SrHg2 [P6/mmm] | r²SCAN | CIE L*: 80 | CIE 1976 a* coordinate: 6 | b* (CIELAB color): 11 | metric chroma C*ab: 12